Computed values

crystal & symmetry & method & heat of formation [eV/atom] \\
\hline
Hg3STe2 & Imm2 & r2SCAN meta-GGA & -0.2 \\